Simulation summary

| Compound | Symmetry | Theory | Result |
|---|---|---|---|
| Mg$_{3}$PtGa$_{3}$ | C2/m | r²SCAN | electrons per atom (filled shells, Pt 5d) 9.2; band centre from the Fermi level (filled shells, Pt 5d) -3.80 eV; electrons per atom (filled shells, Ga 4s) 1.4; band centre from the Fermi level (filled shells, Ga 4s) -6.50 eV; electrons per atom (filled shells, Ga 4p) 2.8; band centre from the Fermi level (filled shells, Ga 4p) -3.20 eV |
| GeVF$_{5}$ | C2/c | HSE | computed band gap 3.1 eV |